Calculated properties

(11$\bar{2}$6)-oriented rhombohedral Mn$_6$Co$_6$Ga$_3$Ge surface (space group R$\bar{3}$m, rhombohedral)
functional: DFT (r2SCAN)
surface energy γ: 2.0 J/m2

(112)-oriented orthorhombic NbW$_2$B$_4$ surface (space group Immm, orthorhombic)
functional: DFT (r2SCAN)
surface energy γ: 2.2 J/m2

(110)-oriented orthorhombic BaGaF$_5$ surface (space group P2$_1$2$_1$2$_1$, orthorhombic)
functional: DFT (r2SCAN)
surface energy γ: 0.4 J/m2

Ti4Ni4Si7 (space group I4/mmm), (411) surface, no spin
functional: DFT (r2SCAN)
surface energy γ: 2.1 J/m2

(100)-oriented monoclinic Zn$_2$NiSeO$_6$ surface (space group C2/c, monoclinic)
functional: r2SCAN+U
surface energy γ: 0.8 J/m2

YZr2Sn (space group Fm-3m), (210) surface
functional: DFT (r2SCAN)
surface energy γ: 0.9 J/m2

Ag2CdGeS4 (space group I-42m), (001) surface
functional: DFT (r2SCAN)
surface energy γ: 0.3 J/m2

(11$\bar{2}$6)-oriented rhombohedral Ni$_3$C surface, ISPIN = 1
functional: DFT (PBEsol)
surface energy γ: 2.3 J/m2